HgGa2SiP4(102) in I-42m | DFT-r2SCAN | surface energy per unit area 0.8 J/m2
TiWO4 in P21/m, (101) surface | DFT-r2SCAN | surface energy per unit area 0.8 J/m2
Ti2CO(10-14) in R-3m | DFT-r2SCAN | surface energy per unit area 1.7 J/m2
K2MnV2O7 in C2/c, (101) surface | r2SCAN+rVV10 | surface energy per unit area 0.7 J/m2
NaSnCl3(10-14) in R3c | DFT-r2SCAN | surface energy per unit area 0.2 J/m2
Ga2Ge2S7(010) in Cmc21 | DFT-r2SCAN | surface energy per unit area 0.2 J/m2
Rb2CdZn4As4(010) in Cmcm | DFT-r2SCAN | surface energy per unit area 0.5 J/m2
ScGaTi2Sn2Nb2O16 in P2, (21-1) surface | DFT-r2SCAN | surface energy per unit area 1.2 J/m2
In2S(01-11) in P-3m1 | DFT-r2SCAN | surface energy per unit area 0.2 J/m2
LiErHg2(211) in Fm-3m | DFT-r2SCAN (remark: perhaps lowered by a distortion) | surface energy per unit area 1.0 J/m2
Ca2Cu3Zn8Al6(001) in Cmcm | DFT-r2SCAN | surface energy per unit area 1.1 J/m2
RuBe2Si(100) in P4/mmm | DFT-PBEsol | surface energy per unit area 2.2 J/m2